First-principles data

| crystal | space group | system | method | remark | isotropic ⁷³Ge hyperfine constant [MHz] | b(⁷³Ge) (hyperfine tensor with A∥ = a + 2b) [MHz] |
|---|---|---|---|---|---|---|
| Ge | - | nitrogen–vacancy pair, at the measured lattice, charge -2, spin 1/2, about Cs symmetry, nucleus: Ge with 4 Ge at 2.46 to 2.53 Å, 2.53 Å from the atom with the most spin, mean of 2 alike | hybrid DFT (HSE06) | probably depends on the cell's size; sensitive to the k-mesh; the isotropic part lacks core polarization | -30.1 | -3.63 |
| zinc-blende Si0.5Ge0.5 | - | cobalt-on-silicon substitution, an ordered alloy, charge -2, spin 3/2, about Td symmetry, nucleus: Ge with 1 Co at 2.36 Å and 3 Si at 2.39 Å, 2.36 Å from the atom with the most spin, mean of 4 alike | hybrid DFT (HSE06) | the isotropic part lacks core polarization | -5.72 | -0.12 |
| α-quartz GeO2 | P3121 | vacancy of Ge next to a vacancy of O, charge +1, spin 1/2, about C1 symmetry, nucleus: Ge with 4 O at 1.70 to 1.92 Å, part of the defect, 4.25 Å from the atom with the most spin | DD-PBE0 on HSE06 geometries | the isotropic part lacks core polarization | 0.03 | -0.03 |